{"compound": "Sr2Cu3 intermetallic", "space_group": "P-3m1", "method": "r2SCAN+rVV10", "volume per atom [Å³/atom]": 26}
{"compound": "Au2P2Se6", "space_group": "C2/m", "method": "r2SCAN+rVV10", "volume per atom [Å³/atom]": 25}